DFT results

Crystal  Symmetry  Case  Method  Remark  Formation energy above that of the most favorable F site, at the Zr-rich extreme where the formation energy of a native defect falls to zero [eV]  E_f − E_f,min for F sites at mid-range chemical potentials [eV]
zirconium disilicide  Cmcm, No. 63  off-center F on the Si site, Si 4c site with nearest-neighbor Si at 2.60 Å  RPBE  not checked against measurements  0.02  0.02